Calculated properties

| Crystal | Symmetry | System | Functional | Remark | Result |
|---|---|---|---|---|---|
| (103) ZrS surface | I4$_1$md | outermost layer Zr, subsurface ZrS, from the bulk band edges | HSE06 | - | ionization energy 3.81 eV |
| Ba5Sb4 | Cmce | Ge on Sb's site, site 8f at 0 0.11 0.61 | HSE06 | further charges may be stable | transition level above valence band (0/-1) 0.14 eV; transition level below conduction band (0/-1) 0.58 eV |
| PdS$_2$O$_7$ | P2$_1$/c | neutral vacancy on the O sublattice, site 4e at 0.25 0.75 0.71, O-rich | r2SCAN | - | formation energy 2.37 eV |
| (310) Sr$_3$Ta$_4$O$_{12}$ surface | Im$\bar{3}$ | outermost layer SrTa$_2$O$_2$, subsurface 2 O | r2SCAN | - | work function 2.56 eV |